* quartz (SiO2) (P3221), B dopant on a Si site adjacent to a C dopant on an O site (B_{Si}–C_{O}), charge 0, spin 1/2, about C1 symmetry, nucleus: O with 1 B at 1.36 Å and 1 Si at 1.62 Å, 2.55 Å from the atom with the most spin: HSE06 spin-up minus spin-down p occupation in the atom's PAW sphere 0.014 electrons